Simulation summary

At the MS1 level, Cu4CoSi2S7 [C2] (remark: not the ground state) shows a net moment of 0.21 μB per atom.
At the r²SCAN level, the CoPt3Cu3(11-20) surface [#160] (5.3-Å-thick slab) shows a net moment of 0.29 μB per atom.
At the r²SCAN level, Y2CuS2Te2O14 [#2] shows a net moment of 0.05 μB per atom.
At the HSE06 level, a slab cut parallel to the (110) plane of GdPtSi (ca. 7 Å thick, outermost platinum exchanged for palladium) shows a net moment of 2.43 μB per atom.
At the HISS level, the SrCuMnGe2(100) surface [#119] (4.2-Å-thick slab) shows a net moment of 0.80 μB per atom.
At the PBEsol level, the IrNiO4(110) surface [#109] (4.4-Å-thick slab) (remark: doubtful) shows a net moment of 0.15 μB per atom.
According to rVV10, a nanosheet of CrSb3S8 [#166] (2-layer slab) has a net moment of 0.12 μB per atom.
At the vdW-DF2 level, VCrFe10Pd4 [#65] (remark: doubtful) shows a net moment of 1.23 μB per atom.